DFT results

tetraboron carbide (B4C) (No. 8), temperature: 300 by Boltzmann equation in PET-MAD, on a structure that the potential relaxed and DFT didn't -> direction-averaged lattice thermal conductivity at 300 K from the phonon BTE with a machine-learning interatomic potential 55.45 W/(m·K), average lattice thermal conductivity without isotope scattering at 300 K from the Boltzmann transport equation with a machine-learned interatomic potential 60.92 W/(m·K), average fractional linewidth Γ/ω at T = 300 K from the phonon BTE with an ML potential 0.38 %, wave-like tunneling fraction of κ_L at 300 K from the Boltzmann transport equation with a machine learning potential 0.81 %, four-phonon scattering rate normalized to the total rate for heat-carrying phonons at 300 K (BTE with MLP force constants) 4.0 %, κ-weighted median phonon MFP (MLIP, BTE, 300 K) 153.5 nm [experiment: B4C (rhombohedral, R-3m): thermal conductivity = 29 W/(m K) (293 K)]
cristobalite-type boron orthophosphate (No. 82), gap: HSE06, wavelength: 589, thickness: 500 by r2SCAN with independent particles and HSE06's gap, where absorption reaches 1 per μm (remark: by direct transitions alone, 0.98 eV above the indirect gap) -> photon energy at which the absorption coefficient reaches 1 μm⁻¹ 10.59 eV